First-principles data

LAK gives ZrTi2PtO (space group I4/mcm, #140) a DOS within ~0.2 eV of E_F of 0.685 states/eV per atom.
r2SCAN gives VPd2Cu (space group P4/mmm, #123) a DOS within ~0.2 eV of E_F of 0.861 states/eV per atom, a ⟨v_F⟩ of 3.436 10⁵ m/s, an isotropic shear modulus μ (Hill approximation) of 73.52 GPa, a Hill-averaged Young's modulus of 195.5 GPa, a C11 of 304.1 GPa and a C12 of 120.7 GPa.
GAM predicts that PtCuAl (space group Ama2, #40) (remark: doubtful: it relaxed to a cell whose proportions differ from the given one's by over 8%) has a DOS within ~0.2 eV of E_F of 0.365 states/eV per atom.
HISS predicts that D022 zirconium trialuminide has a DOS within ~0.2 eV of E_F of 0.260 states/eV per atom and a ⟨v_F⟩ of 7.967 10⁵ m/s.
SCAN+rVV10 predicts that SnSTe (space group C2/m, #12) (-0.8% (100) biaxial strain) has a DOS within ~0.2 eV of E_F of 0.179 states/eV per atom.
MS-B86bl gives YHf2Rh3 (space group P4/mmm, #123) a DOS within ~0.2 eV of E_F of 0.749 states/eV per atom.
r2SCAN predicts that BaNa2Y (space group P4/mmm, #123) has a DOS within ~0.2 eV of E_F of 1.447 states/eV per atom, an orientationally averaged unscreened plasma frequency of 3.002 eV, an ab-plane unscreened plasma frequency of 3.276 eV, a c-axis unscreened plasma energy of 2.360 eV, a directionally averaged resistivity–mean free path product of 18.67 10⁻¹⁶ Ω m² and a resistivity–mean free path product in the basal plane of 15.56 10⁻¹⁶ Ω m².
WC predicts that Y2HfN (space group Immm, #71) has a DOS within ~0.2 eV of E_F of 0.832 states/eV per atom and a ⟨v_F⟩ of 2.767 10⁵ m/s.
HSE12 gives InAl3N2As2 (space group P3m1, #156) a DOS within ~0.2 eV of E_F of 0.037 states/eV per atom.
PBEsol gives CrB (space group Cmcm) (+1.5% shear strain between [001] and [010]) a DOS within ~0.2 eV of E_F of 0.664 states/eV per atom, a ⟨v_F⟩ of 3.420 10⁵ m/s, an elastic strain energy of 1.358 meV atom⁻¹ and a τ_shear of 3.578 GPa.
HSE06 predicts that W2Ag2CuAl3 (space group P4mm) has a DOS within ~0.2 eV of E_F of 0.352 states/eV per atom.
PBEsol gives WMoO4 (space group Cmmm, #65) (-0.75% [001] uniaxial strain) a DOS within ~0.2 eV of E_F of 0.280 states/eV per atom, an orientationally averaged unscreened plasma frequency of 4.117 eV, a directionally averaged resistivity–mean free path product of 15.99 10⁻¹⁶ Ω m², an elastic strain energy of 0.753 meV atom⁻¹ and a tension-positive uniaxial stress of -3.216 GPa.
N12 predicts that Sb3GaN2As2 (space group Cmm2, #35) has a DOS within ~0.2 eV of E_F of 0.266 states/eV per atom.
LDA gives MgPtSn (space group F-43m, #216) a DOS within ~0.2 eV of E_F of 0.419 states/eV per atom, a ⟨v_F⟩ of 9.768 10⁵ m/s, an isotropic shear modulus μ (Hill approximation) of 36.15 GPa, a Hill-averaged Young's modulus of 97.70 GPa, a C11 of 155.3 GPa and a C12 of 86.46 GPa.
r2SCAN+SOC gives Zr2MoCu (space group P4/mmm) (on the lattice of Zr2MoAu) a DOS within ~0.2 eV of E_F of 0.927 states/eV per atom and a ⟨v_F⟩ of 3.641 10⁵ m/s.
PBEsol predicts that La2Ga2AlAs5 (space group I-4m2, #119) (in the In2Ga2AlAs5 lattice) has a DOS within ~0.2 eV of E_F of 0.088 states/eV per atom.